Simulation summary

PET-MAD, in a cluster expansion on structures that the potential relaxed and DFT didn't predicts that KAlSi [P4/nmm] (pair: Al Si) has an antisite concentration at 1000 K from a cluster expansion fitted to a machine-learned potential of 0.0 % and an E_ord (MLIP-CE) of 195 meV/atom.